Calculated properties

MoPd3Si2 in P4/mmm by PBEsol (remark: without LO-TO splitting) => highest zone-center phonon frequency 312 cm-1
Hg2KF5 in Immm, orthorhombic by PET-MAD-S 1.6 (machine-learned potential) (remark: without LO-TO splitting) => highest zone-center phonon frequency 433 cm-1
NiZrTiSi3 in Amm2, orthorhombic by MACE-MPA-0 (machine-learned potential) (remark: without LO-TO splitting) => highest zone-center phonon frequency 403 cm-1
GaLuO3 in C2/m, monoclinic by PBEsol (remark: without LO-TO splitting) => highest zone-center phonon frequency 702 cm-1